Calculated properties

yttrium scandium indium nitride (Y2ScInN4) (space group Pmm2), As_N center (next to 3 In, 2 Sc and 1 Y), 1 in 16 by r²SCAN → theoretical width of the largest electronic gap close to EF 0.687 eV, theoretical energy separation between the highest filled and lowest empty states 0.687 eV
zirconium telluride (ZrTe2) (space group R-3m), 2D slab, 1 layer by HSE06+D3(BJ) → theoretical band-gap energy 0.00 eV
niobium gallium fluoride (NbGaF6) (space group R-3), neutral V_Ga center, 32-atom cell by GGA-PBEsol (remark: doubtful) → total magnetic moment per cell 1 μ_B, highest spin moment of any atom 0.161 μ_B
GaAl5As5Sb (space group P3m1), neutral V_As center (site 2 of 5), 48-atom cell by r2SCAN+D3(BJ) → theoretical energy separation between the highest filled and lowest empty states 0.000 eV
Fe8Ga (space group I4/mmm), (110) surface, 17.9 Å film by r2SCAN+rVV10 → electronic DOS in a window of about ±0.2 eV centered on the Fermi energy 0.609 states/eV per atom, DOS spin polarization near EF -50.93 %, highest spin moment of any atom 2.990 μ_B
cadmium tin tungsten oxide (CdSnWO6) (space group P42nm), (100) slab, 9.7 Å film by DFT-LDA → E_vac − E_CBM 5.57 eV
Ti8CN4 (space group R-3m), neutral V_N center (site 1 of 2), 26-atom cell, from the pure elements by r²SCAN → defect formation enthalpy ΔHf 4.20 eV
Co8Ge (space group I4/mmm), neutral Co vacancy (next to 11 Co and 1 Ge), 27-atom cell, Ge-rich by MACE-MPA-0 (machine-learned potential) → defect formation enthalpy ΔHf 1.54 eV